We ran PBEsol on the orthorhombic Co₂Cu₃(001) surface in #71 (12.6 Å film) and found that its mean distance to the closest neighbouring atom is 2.431 angstrom, its vertical distance between the film's topmost and bottommost nuclei is 11.22 angstrom and its min. internuclear distance is 2.408 angstrom.
We ran PBEsol on the (11-20) surface of NaMoSO in R3m (6.1 Å film) and found that its mean distance to the closest neighbouring atom is 2.150 angstrom, its vertical distance between the film's topmost and bottommost nuclei is 5.474 angstrom and its min. internuclear distance is 1.963 angstrom.
We ran PBE on the (010) surface of ZrTa2C3 in Immm (9.1 Å film) and found that its mean distance to the closest neighbouring atom is 2.180 angstrom, its vertical distance between the film's topmost and bottommost nuclei is 6.873 angstrom and its min. internuclear distance is 2.073 angstrom.
We ran PBEsol on the trigonal AgInS₂(11-20) surface in #156 (6.1 Å film) and found that its mean distance to the closest neighbouring atom is 2.425 angstrom, its vertical distance between the film's topmost and bottommost nuclei is 4.811 angstrom and its min. internuclear distance is 2.351 angstrom.
We ran r²SCAN+D3(BJ) on a two-dimensional crystal of 24H-CdI₂ in #156 (4 layers) and found that its mean distance to the closest neighbouring atom is 3.001 angstrom, its thickness between the outermost atoms is 24.18 angstrom and its mean layer spacing is 6.912 angstrom.
We ran PBE+D3(BJ) on a two-dimensional crystal of orthorhombic Nb₂S₃Te in #31 (3 layers) and found that its mean distance to the closest neighbouring atom is 2.513 angstrom, its thickness between the outermost atoms is 16.44 angstrom and its mean layer spacing is 6.399 angstrom.
We ran PBE on a two-dimensional crystal of Bi₂Sb₂Te₅Se and found that its mean distance to the closest neighbouring atom is 2.967 angstrom, its thickness between the outermost atoms is 7.568 angstrom, its lattice parameter a is 4.325 angstrom, its length of lattice vector b is 7.497 angstrom, its avg. distance from Te to its 3 NNs is 3.108 angstrom and its avg. distance from Se to its 3 NNs is 2.872 angstrom.
When a two-dimensional crystal of hexagonal MoSeTe in #186 (3 layers) is calculated with PBE+D3(BJ), the mean distance to the closest neighbouring atom is 2.595 angstrom, the thickness between the outermost atoms is 16.69 angstrom and the mean layer spacing is 6.597 angstrom.
When a two-dimensional crystal of tetragonal CuSnO₂ in #99 (3 layers) is calculated with rev-vdW-DF2, the mean distance to the closest neighbouring atom is 2.022 angstrom, the thickness between the outermost atoms is 10.45 angstrom and the mean layer spacing is 4.442 angstrom.
When the monoclinic TaNbO₅(010) surface in #8 (3.8 Å film) is calculated with PBEsol, the mean distance to the closest neighbouring atom is 1.852 angstrom, the vertical distance between the film's topmost and bottommost nuclei is 2.246 angstrom and the min. internuclear distance is 1.816 angstrom.
When a two-dimensional crystal of monoclinic Ga₆TeSe₃S₂ in #8 (3 layers) is calculated with PBE+D3(BJ), the mean distance to the closest neighbouring atom is 2.439 angstrom, the thickness between the outermost atoms is 20.86 angstrom and the mean layer spacing is 7.956 angstrom.
When the rhombohedral CsKPtCl₃Br₃(11-20) surface in #160 (15.0 Å film) is calculated with PBE, the mean distance to the closest neighbouring atom is 2.652 angstrom, the vertical distance between the film's topmost and bottommost nuclei is 14.50 angstrom and the min. internuclear distance is 2.359 angstrom.
When the alpha-Ta(110) surface (7.0 Å film) is calculated with PBEsol, the mean distance to the closest neighbouring atom is 2.786 angstrom, the vertical distance between the film's topmost and bottommost nuclei is 4.500 angstrom and the min. internuclear distance is 2.786 angstrom.
We ran PBEsol on the (111) facet of cuprite (Cu₂O) (4.9 Å film) and found that its mean distance to the closest neighbouring atom is 1.819 angstrom, its vertical distance between the film's topmost and bottommost nuclei is 3.896 angstrom and its min. internuclear distance is 1.798 angstrom.
We ran PBEsol on the tetragonal PtCuAl₄(100) surface in #97 (6.1 Å film) and found that its mean distance to the closest neighbouring atom is 2.495 angstrom, its vertical distance between the film's topmost and bottommost nuclei is 4.831 angstrom and its min. internuclear distance is 2.482 angstrom.
We ran r2SCAN on the monoclinic PbCd₄S₅(010) surface in #12 (5.8 Å film) and found that its mean distance to the closest neighbouring atom is 2.662 angstrom, its vertical distance between the film's topmost and bottommost nuclei is 4.059 angstrom and its min. internuclear distance is 2.594 angstrom.
We ran PBEsol on the orthorhombic FeCo₂NiB₂(110) surface in #42 (5.4 Å film) and found that its mean distance to the closest neighbouring atom is 2.023 angstrom, its vertical distance between the film's topmost and bottommost nuclei is 4.440 angstrom and its min. internuclear distance is 1.955 angstrom.
We ran PBEsol on the hexagonal FeCo₅(11-20) surface in #187 (7.4 Å film) and found that its mean distance to the closest neighbouring atom is 2.365 angstrom, its vertical distance between the film's topmost and bottommost nuclei is 6.159 angstrom and its min. internuclear distance is 2.347 angstrom.
We ran PBEsol on the orthorhombic NiAsP(010) surface in #29 (5.6 Å film) and found that its mean distance to the closest neighbouring atom is 2.189 angstrom, its vertical distance between the film's topmost and bottommost nuclei is 3.503 angstrom and its min. internuclear distance is 2.158 angstrom.
When the α-cristobalite-like CO₂(100) surface in #92 (8.1 Å film) is calculated with r2SCAN, the mean distance to the closest neighbouring atom is 1.306 angstrom, the vertical distance between the film's topmost and bottommost nuclei is 7.213 angstrom and the min. internuclear distance is 1.182 angstrom.
We ran PBEsol on the tetragonal ZrTi₂N₃(110) surface in #139 (6.5 Å film) and found that its mean distance to the closest neighbouring atom is 2.065 angstrom, its vertical distance between the film's topmost and bottommost nuclei is 4.614 angstrom and its min. internuclear distance is 1.977 angstrom.
We ran PBEsol on the rhombohedral CSi₃(11-20) surface in #160 (5.0 Å film) and found that its mean distance to the closest neighbouring atom is 1.982 angstrom, its vertical distance between the film's topmost and bottommost nuclei is 4.497 angstrom and its min. internuclear distance is 1.811 angstrom.
We ran PBEsol on the epsilon-CoSi(001) surface (6.6 Å film) and found that its mean distance to the closest neighbouring atom is 2.283 angstrom, its vertical distance between the film's topmost and bottommost nuclei is 5.059 angstrom and its min. internuclear distance is 2.264 angstrom.
When the fcc Ti(001) surface (12.2 Å film) is calculated with PBEsol, the mean distance to the closest neighbouring atom is 2.792 angstrom, the vertical distance between the film's topmost and bottommost nuclei is 9.915 angstrom and the min. internuclear distance is 2.754 angstrom.
When a two-dimensional crystal of rhombohedral CuAlPBr in #160 (1 layer) is calculated with rev-vdW-DF2, the mean distance to the closest neighbouring atom is 2.351 angstrom, the thickness between the outermost atoms is 3.709 angstrom and the lattice parameter a is 3.884 angstrom.
When a (0001) surface slab of Rh₃Si₂ (about 10 Å thick, with Ni for the outermost Rh) is calculated with PBEsol, the mean distance to the closest neighbouring atom is 2.347 angstrom, the thickness between the outermost atoms is 7.593 angstrom and the distance from a substituent to the closest unsubstituted atom of the slab is 2.300 angstrom.
We ran PBEsol on the monoclinic YNbO₄(001) surface in #13 (10.5 Å film) and found that its mean distance to the closest neighbouring atom is 1.941 angstrom, its vertical distance between the film's topmost and bottommost nuclei is 9.874 angstrom and its min. internuclear distance is 1.830 angstrom.
We ran PBE on the rhombohedral HfZr(10-10) surface in #166 (3.7 Å film) and found that its mean distance to the closest neighbouring atom is 2.949 angstrom, its vertical distance between the film's topmost and bottommost nuclei is 3.156 angstrom and its min. internuclear distance is 2.907 angstrom.
When the (110) facet of sinoite (Si₂N₂O) (9.4 Å film) is calculated with PBE, the mean distance to the closest neighbouring atom is 1.661 angstrom, the vertical distance between the film's topmost and bottommost nuclei is 7.875 angstrom and the min. internuclear distance is 1.613 angstrom.
When the trigonal Ga₃AsSb₂(11-20) surface in #156 (8.5 Å film) is calculated with PBEsol, the mean distance to the closest neighbouring atom is 2.545 angstrom, the vertical distance between the film's topmost and bottommost nuclei is 7.151 angstrom and the min. internuclear distance is 2.440 angstrom.
We ran PBEsol on the (001) surface of AuCuSn2 in Pnnm (4.3 Å film) and found that its mean distance to the closest neighbouring atom is 2.637 angstrom, its vertical distance between the film's topmost and bottommost nuclei is 2.354 angstrom and its min. internuclear distance is 2.612 angstrom.
When the orthorhombic Cu₂GeSe₃(010) surface (5.9 Å film) is calculated with PBE, the mean distance to the closest neighbouring atom is 2.364 angstrom, the vertical distance between the film's topmost and bottommost nuclei is 4.167 angstrom and the min. internuclear distance is 2.359 angstrom.